{"formula": "Sr2CoTaO6", "sg": "Fm-3m", "xc": "r²SCAN", "strong-absorption onset (α = 10 μm⁻¹) [eV]": 3.119, "n(589 nm)": 2.621, "589 nm extinction coefficient": 0.078, "n(193 nm)": 1.475}
{"formula": "PbHfS3", "sg": "R-3", "xc": "r²SCAN", "strong-absorption onset (α = 10 μm⁻¹) [eV]": 2.379, "optical reflectance for 589 nm light [%]": 32.82, "n(589 nm)": 3.679, "589 nm extinction coefficient": 0.106, "n(193 nm)": 1.742, "193 nm extinction coefficient": 1.512}